Calculated properties

An O atom (bonded to 1 In, 2 Ga and 1 Zn; 3.88 Å from the defect) at interstitial H (charge -1; as a hydroxyl; nearest metals Zn at 2.4 Å, Ga at 2.4 Å, Ga at 2.8 Å, Ga at 3.4 Å and Ga at 3.6 Å) in InGaZnO4 quenched into the amorphous state at 270 K ps⁻¹ was studied in DFT (r2SCAN) (remark: such values missed their lab check; a learned potential made the glass; metals trap two of the electrons, and in HSE06 such forms are almost never as stable as charge +1; includes a lasting rearrangement of the glass), where its ¹⁷O quadrupole coupling C_Q (eQV_zz/h) equals -2.82 MHz and its EFG tensor asymmetry equals 0.32.